First-principles data

Q: What does r²SCAN give for Mn3RhAl4 (P2/m, No. 10)?
A: The formation energy is -0.49 eV/atom.

Task: estimate the r²SCAN result for Mo5Sb4 (I4/m, No. 87).
Answer: elastic constant (C11) 183 GPa, elastic constant (C12) 117 GPa, elastic constant (C13) 76.4 GPa, elastic constant (C33) 179 GPa, elastic constant (C44) 77.9 GPa and elastic constant (C66) 88.8 GPa

Q: What does r²SCAN give for ScMg2Pt9 (P4/mmm, No. 123)?
A: The elastic constant (C11) is 296 GPa, the elastic constant (C12) is 168 GPa, the elastic constant (C13) is 167 GPa, the elastic constant (C33) is 292 GPa, the elastic constant (C44) is 115 GPa and the elastic constant (C66) is 115 GPa.

Task: estimate the r2SCAN+rVV10 shifted to the HSE06 gap result for germanium monoxide (Pmn21, No. 31).
Answer: refractive index at long wavelengths 2.45, electronic permittivity 6.00, refractive index at 589 nm 2.69, birefringence at long wavelengths 0.229, birefringence at 589 nm 0.389 and onset of direct absorption at 1 per μm 2.54 eV
Measurements on GeO (amorphous) find a refractive index of 1.78.